Computed values

compound  symmetry  case  functional  calculated band gap [eV]  measured
GeSb2Te4  Cm  -  DFT (LDA)  0.2  -
Sc2PtPdGa4  -  (010) film, about 8 Å thick (on the ordered crystal's own axes), with In for the outermost Ga  hybrid DFT (HSE06)  0.0  -
Cd2SSe  I-42d  (110) surface plane, 6.3 Å film  HISS  2.9  -
CaSc2Pt3  P4/mmm  (110) surface, 9.2 Å film  hybrid DFT (HSE06)  0.0  -
Y2IrNiAl  Imm2  (100) surface, 4.1 Å film  hybrid DFT (HSE06)  0.0  -
K2LiInAs2  Cmce  -  hybrid DFT (HSE06)  1.3  -
ZnTe  Pmmn  (010) surface, 19.8 Å film  DFT (r2SCAN)  1.9  bulk ZnTe (sphalerite, F-43m): band gap = 2.25 eV (at Γ)
RhCo3Ni2Al6  C2/m  (001) surface plane, 12.2 Å film  hybrid DFT (HSE06)  0.0  -
Ga2Al3Sb5  I-4m2  (100) surface plane, 8.7 Å film  DFT (LDA)  0.7  -
Ag4Al5  P-1  (100) surface plane, 12.1 Å film  hybrid DFT (HSE06)  0.0  -
Sc5Sb4Se  I4/m  -  HISS  0.0  -
Ir  P63/mmc  (0001) surface plane, 4.4 Å film  HISS  0.0  bulk Ir (phase not stated): band gap = 0 eV (metallic, no gap)
Ti6RuFe  I4/mmm  (100) surface plane, 4.2 Å film  hybrid DFT (HSE06)  0.0  -
TiNi2Cu  P4/mmm  (110) surface plane, 8.6 Å film  vdW-DF3-opt1  0.0  -
antifluorite K2IrBr6  -  (111) surface plane, 5.9 Å film  hybrid DFT (HSE06)  0.0  -
Nb  Cccm  (001) surface plane, 7.2 Å film  hybrid DFT (HSE06)  0.0  bulk Nb (phase not stated): band gap = 0 eV (a metal, no gap)